First-principles data

At the LAK on r2SCAN geometries level, an O atom (bonded to 3 In and 1 Ga; 3.33 Å from the defect) at an O vacancy with one H 3.3 Å away (charge -1; as H on metal; the missing O was bonded to 2 Ga and 1 Zn; the metals nearest to the vacant site are Ga at 1.6 Å, In at 2.0 Å, Ga at 2.2 Å, Zn at 3.3 Å and In at 3.7 Å) in a-InGaZnO (In:Ga:Zn = 10:1:1) (remark: such values missed their lab check; a learned potential made the glass; it may ionize in a larger cell; metals trap two of the electrons, and in HSE06 such forms are almost never as stable as charge +1; includes a lasting rearrangement of the glass) shows a C_Q(¹⁷O) of -2.21 MHz.
According to r2SCAN+rVV10, Mg:ZrO2, tetragonal P42/nmc, 3.12% cation-site substitution with 1.56% compensating and 3.12% additional uncompensated O-site vacancies (cell and ions relaxed to zero stress, single Zr31MgO61 SQS cell) has a calculated density of 5.963 g/cm^3 and an effective phonon frequency of the polar modes of 211 cm-1.
According to r²SCAN, a Ga atom (bonded to 4 O; 2.92 Å from the defect) at an O vacancy holding one H (charge -1; as H on metal; the missing O was bonded to 2 In and 2 Ga; nearest metals In at 1.9 Å, Ga at 1.9 Å, Ga at 2.1 Å, In at 2.6 Å and Ga at 3.5 Å) in amorphous In-Ga oxide (In:Ga = 2:1) (remark: such values missed their lab check; a learned potential made the glass; metals trap two of the electrons, and in HSE06 such forms are almost never as stable as charge +1) has a ⁷¹Ga quadrupole coupling constant (C_Q) of 21.2 MHz and a η (EFG) of 0.40.
According to r2SCAN ΔSCF on r2SCAN+rVV10 geometries, an O atom (in Cl3MoO; bonded to Mo) of the adsorbed product of the step MoOCl4 → MoOCl3* + Cl* on bare Rh(111) (coverage 1.01 per nm²) (remark: not checked against measurements; the product may have lower forms) has a ΔBE(O 1s) vs. O bonded to Mo in MoOCl4(g) (adsorbate-free surface work function Φ added) of -4.15 eV, an O 1s BE shift, initial-state part (adsorbate-free surface WF added, reference: O bonded to Mo in gas-phase MoOCl4) of -1.50 eV and an O 1s BE shift due to final-state effects, referenced to O bound to Mo in MoOCl4 vapor (WF of the adsorbate-free surface added to the BE) of -2.65 eV.
At the HSE06 on r2SCAN geometries level, an O atom (bonded to 1 In, 1 Ga and 1 Zn; 3.65 Å from the defect) at an O vacancy (charge +2; the missing O was bonded to 1 In and 1 Ga; nearest metals In at 2.3 Å, Zn at 2.9 Å, Ga at 3.1 Å, In at 3.2 Å and In at 3.3 Å) in amorphous InGaZnO4 (cooled at 3 K/ps) (remark: such values missed their lab check; a learned potential made the glass; includes a lasting rearrangement of the glass) shows a C_Q(¹⁷O) of -3.46 MHz.
At the r²SCAN level, a regular O atom near the interface of SiO2 on Si0.75Ge0.25(001) strained to Si (0.3 Å into the Si0.75Ge0.25 from interface 1, total charge +1, reaction: H in a bond of the channel → H on the interface's O) (remark: one path at one site in one model; not checked against measurements) shows a forward barrier height of 1.74 eV, a reverse energy barrier of 1.45 eV and an energy of the final state relative to the initial state of 0.29 eV.
According to r²SCAN, O migration by the interstitial mechanism in Mo2C (Pbcn) (remark: not checked against measurements; the lowest interstitial has a host atom off its site, which may take a high barrier to reach; in the undisturbed crystal it would dissolve less, bind to vacancies more strongly and perhaps move faster; reaching this path from the most stable site may cost more) has a classical migration barrier in the [001] direction (no zero-point correction) of 0.86 eV and a ZPE-corrected diffusion barrier along [001] of 0.81 eV.
At the HSE06 level, interstitial H in amorphous In-W-Zn oxide (In:W:Zn = 3:1:2) (remark: a learned potential made the glass; the activation energy is too high, to judge by measurements on In-Ga-Zn oxides) shows a sample-to-sample standard deviation of the long-range migration barrier out of the deepest site, charge state +1 of 0.17 eV.
At the r2SCAN with semicore states level, an In atom (bonded to 6 O at 2.01 to 2.60 Å) in In2O3 with an amorphous structure (sample 5, generated by quenching, no defect introduced) (remark: such values missed their lab check, which had only other elements; a learned potential made the glass) shows a C_Q (e²qQ/h) of ¹¹⁵In of -402 MHz.
According to r2SCAN+rVV10 on rev-vdW-DF2 geometries, an ordered monolayer of the alcohol C8H18O (R-OH → RO* + ½ H2, R = octyl) on unmodified aluminum (111) (4.84 molecules/nm², 1 per cell) (remark: not checked against measurements; a thicker slab binds a little more weakly) has a ΔE_rxn per molecule (vs uncoated surface + gas, negative if favourable) of -1.65 eV.
According to HSE06, Ga on Al's site next to a vacancy of O in alpha-Al2O3 (R-3c) (charge +1, spin 1/2, about C1 symmetry, nucleus: O with 3 Al at 1.83 to 1.98 Å and 1 Ga at 2.05 Å, 2.05 Å from the atom with the most spin) (remark: this charge is never the stable one) has an isotropic ¹⁷O HFCC of -36.0 MHz, an anisotropic ¹⁷O hyperfine coupling constant b (A∥ = a + 2b) of -8.07 MHz, a ¹⁷O quadrupole coupling constant of 2.90 MHz, a quadrupole asymmetry parameter of 0.77, a ∫(ρ↑ − ρ↓) dV over the atom's Voronoi cell of 0.049 electrons and a l = 0 projected spin population in the atom's PAW sphere of 0.004 electrons.
At the r²SCAN level, hydrogen interstitial (H_i) in amorphous In-Ge oxide with In:Ge = 5:1 (charge -1, H coordinated by 2 In (1.92 Å, 2.03 Å), nearest-neighbour O of H at 2.57 Å) (remark: a learned potential made the glass; this method's wavenumbers just missed their lab check) shows a highest H vibrational frequency in the harmonic approximation of 1216 cm-1 and a Bader charge of H of -0.44 e.
According to PBEsol ΔSCF on r2SCAN geometries, S on O's site next to Sc on Hf's site in monoclinic HfO2 (P21/c) (charge +1, on the O site with 3 Hf at 2.04 to 2.14 Å, atom: O with 1 S at 1.70 Å, 2 Hf at 2.14 to 2.22 Å and 1 Sc at 2.27 Å, 1.7 Å from the defect) (remark: such values missed their lab check) has a ΔEB(O 1s) relative to the same site in the perfect lattice of 2.07 eV and a ΔEB(O 1s) relative to the perfect-crystal O site average of 1.83 eV.
According to rev-vdW-DF2, adsorbed cyclo[C(CH3)(SiH2)CHCHCHCH] → adsorbed methylcyclopentadienyl + adsorbed SiH2 on HfSi(210), Si-terminated, axes b < c < a (remark: not checked against measurements) has a ΔEr (each adsorbed species calculated separately) of -0.83 eV.
According to RPBE//rev-vdW-DF2, the reaction Ru(C6H6)(tmm)* → Ru(CH2C(CH)CH2)(C6H6)* + H* on Ru(0001) precovered with 7.5 NH per nm² (1.59 nm² cell, tmm: trimethylenemethane) (remark: the layer has a lower arrangement that the search missed) has a ΔETS relative to the clean surface (gas-phase reference for both) of 1.31 eV.
At the r2SCAN+rVV10 level, the reaction Si-H* + Cu(hfac)2 → Si-Cu(hfac)* + Hhfac (ligand exchange on a hydrogen-ended surface) on H-covered Si(100)-(2×1) at 1 ML (one H per dimer atom) (1.18 nm² surface cell) (remark: crowded by its periodic images) shows a zero-point vibrational contribution to the activation energy out of the adsorbed precursor state of -0.10 eV and a change in the transition-state energy on including ZPE, versus separated reactants of -0.10 eV.